Task: estimate the LAK on r2SCAN geometries result for an O atom (bonded to 3 Ga; 2.50 Å from the defect) at interstitial H (charge -1; as H on metal; nearest metals Zn at 1.6 Å, Zn at 1.9 Å, Ga at 2.2 Å, Ga at 3.0 Å and Ga at 3.1 Å) in gallium zinc oxide (amorphous, 1 Ga per 1 Zn) (remark: such values missed their lab check; a learned potential made the glass; usually not the lowest form at this charge).
Answer: NQCC C_Q for ¹⁷O 6.15 MHz

Q: What does PBEsol on r2SCAN geometries give for an Ag interstitial in CoSi2 (Fm-3m, #225) (remark: not checked against measurements; it pushes an atom of Co off its site)?
A: The E_sol(Ag) vs. bulk Ag is 2.07 eV.